DFT results

ωB97M-V//ωB97X-D3(BJ) gives the gas-phase DEA reaction CoBr2 + e⁻ → CoBr⁻ + Br (remark: not checked against measurements; a ground state's spin is unsure) a thermochemical threshold energy at 0 K of 2.07 eV.